r2SCAN+rVV10 shifted to the HSE06 gap gives AlTaS4 (space group P2/m) a refractive index at long wavelengths of 3.47, an electronic permittivity of 12.0, a refractive index at 589 nm of 3.51, a birefringence at long wavelengths of 1.334, a birefringence at 589 nm of 1.278 and an onset of direct absorption at 1 per μm of 0.73 eV.

DFT (r2SCAN) gives La2PdCu3As4 (space group P-4m2) an electrons per atom (filled shells, La 5d) of 2.1, an electrons per atom (filled shells, La 4f) of 0.2, a band centre from the Fermi level (filled shells, La 4f) of -1.86 eV, an electrons per atom (filled shells, Pd 4d) of 9.3, a band centre from the Fermi level (filled shells, Pd 4d) of -3.17 eV and an electrons per atom (filled shells, Cu 3d) of 9.7.